Calculated properties

two-atom system of uncharged Ne and Ru in free space, lowest electronic state found, spin-unrestricted by scalar-relativistic r2SCAN -> expectation value of S² (3 Å apart) 6.00